DFT (r2SCAN) run on Cd1 Cs3 N1 O5 [#2] finished: theoretical density = 4.39 g cm⁻³, atomization energy per atom = 3.32 eV atom⁻¹
r2SCAN+rVV10 run on Bi1 Ir1 O3 [#14], non-spin-polarized finished: theoretical density = 10.99 g cm⁻³, atomization energy per atom = 4.75 eV atom⁻¹, D(EF) = 0.337 per eV per atom